Calculated properties

[r2SCAN] V2O3(SeO3)2 (No. 14): single-crystal elastic constant C46 = 4.6 GPa